DFT results

tetragonal ordered MgSe₀.₅Te₀.₅ (P4/mmm, tetragonal) / PET-MAD-S 1.6+D3(BJ) (machine-learned potential) / formation energy per atom: -1.20 eV per atom
PtAu (Pmmn) / GGA-PBEsol / formation energy per atom: 0.06 eV per atom
WAu5 (R32) / vdW-DF-cx (remark: doubtful: it includes the strain energy of another functional's geometry) / formation energy per atom: 0.38 eV per atom
tetragonal Sc₂Zn (I4/mmm, tetragonal) / HSE06 hybrid DFT (remark: doubtful: it includes the strain energy of another functional's geometry) / formation energy per atom: -0.24 eV per atom